DFT (PBE) gives GeSi2N4 [Pm] (+1.5% isotropic strain within the (100) plane) a hole mass (harmonic mean over directions) of 1.157 m_e, an energy relative to the unstrained cell of 6.271 meV/atom and a mean in-plane stress, positive in tension of 5.876 GPa. GFN1-xTB (tight binding) predicts that GeC4Si3 [P3m1] (under 10 GPa) has a hole mass (harmonic mean over directions) of 0.966 m_e. DFT (r2SCAN) gives CdCl2 (cadmium chloride) [R-3m] (remark: doubtful) a hole mass (harmonic mean over directions) of 1.309 m_e. DFT (PBE) gives Be3ZnO4 [Amm2] (under uniaxial strain of +2.25% in the [010] direction) a hole mass (harmonic mean over directions) of 1.335 m_e, an energy relative to the unstrained cell of 2.942 meV/atom and a uniaxial stress, positive in tension of 5.078 GPa. DFT (PBE) predicts that corundum-type indium sulfide has a hole mass (harmonic mean over directions) of 0.694 m_e. MS2 predicts that cubic PbTiO3 [Pm-3m] has a hole mass (harmonic mean over directions) of 0.412 m_e. DFT (PBE) gives Ba2ZrTiO6 [Fm-3m] (+1.5% uniaxial strain along [110], other dimensions held) a hole mass (harmonic mean over directions) of 1.233 m_e, an energy relative to the unstrained cell of 2.821 meV/atom and a uniaxial stress, positive in tension of 4.218 GPa. DFT (r2SCAN) predicts that Ba2ZrSnO6 [P4/mmm] (remark: doubtful) has a hole mass (harmonic mean over directions) of 1.415 m_e.